vdW-DF-cx gives MgPtPd2 [P4/mmm] (+2% biaxial strain in the (001) plane, other dimensions held) a softest optical mode frequency at q = 0 (negative if unstable) of 114.3 cm⁻¹.
PBEsol predicts that rock salt strontia (-2.4% biaxial strain in the (110) plane) has a softest optical mode frequency at q = 0 (negative if unstable) of 202.4 cm⁻¹, an orientationally averaged electronic relative permittivity εr,∞ of 3.908 and a mean long-wavelength refractive index of 1.977. Experimentally, unstrained SrO (Fm-3m) has a refractive index of 1.87 (average index). Experimentally, unstrained SrO (NaCl type, Fm-3m) has an electronic permittivity of 3.31.